DFT results

- MgZn (space group Pnma): r²SCAN unscreened Drude plasma frequency ħω_p 6.72 eV, minimum principal-axis bare plasma energy ħω_p,min 6.19 eV, first (lowest) plasmon energy 11.67 eV, −ε′/ε″ (633 nm) 0.77, solar absorptance at zero transmittance 23 %, daylight transmission at 10 nm thickness 11 %
- Sc$_2$Ni$_3$PtGa$_2$ (space group No. 156): r²SCAN unscreened Drude plasma frequency ħω_p 4.52 eV, minimum principal-axis bare plasma energy ħω_p,min 3.49 eV, first (lowest) plasmon energy 14.08 eV, −ε′/ε″ (633 nm) 0.29, solar absorptance at zero transmittance 41 %, daylight transmission at 10 nm thickness 34 %
- MgAg4Zn3 (space group P4/mmm): r²SCAN unscreened Drude plasma frequency ħω_p 8.89 eV, minimum principal-axis bare plasma energy ħω_p,min 8.69 eV, first (lowest) plasmon energy 7.52 eV, −ε′/ε″ (633 nm) 2.4, solar absorptance at zero transmittance 18 %, daylight transmission at 10 nm thickness 41 %
- Ca$_3$Mg$_4$ (space group No. 176): r²SCAN unscreened Drude plasma frequency ħω_p 3.65 eV, minimum principal-axis bare plasma energy ħω_p,min 3.57 eV, first (lowest) plasmon energy 9.69 eV, −ε′/ε″ (633 nm) 2.1, solar absorptance at zero transmittance 19 %, daylight transmission at 10 nm thickness 50 %